Computed values

HISS predicts that a threefold-coordinated C atom with one dangling bond and three Si neighbours, near the interface between SiO<sub>2</sub> and the polar (0001) and (000-1) faces of 4H-SiC (model no. 3) (0.8 Å into the 4H-SiC from interface 2, the C face, (000-1), of 4H-SiC against SiO2, total charge +1, reaction: C-H → bare C + H in a nearby bond) (remark: one path at one site in one model; the bonds that change differ from those named; the same calculation in HSE06 missed its lab check) has an energy of the transition state relative to the neutral passivated site alone and a hole at the valence edge of 4H-SiC of 3.10 eV and an energy of the final state relative to the neutral passivated site alone and a hole at the valence edge of 4H-SiC of 2.13 eV.